Simulation summary

compound; symmetry; theory; result
terbium palladium antimonide TbPdSb; P6_3/mmc; r2SCAN; "EFG tensor eigenvalue Vzz for Pd 9.53 ×10²¹ V/m²; electric field gradient asymmetry η at the palladium nucleus 0.00; magnitude of CQ(Pd) 152 MHz; highest ν_NQR(Pd) 45.6 MHz; EFG tensor eigenvalue Vzz for Sb -7.18 ×10²¹ V/m²; electric field gradient asymmetry η at the antimony nucleus 0.00"
AgCu2GeF8; P-1; r2SCAN; volume 13 Å^3/atom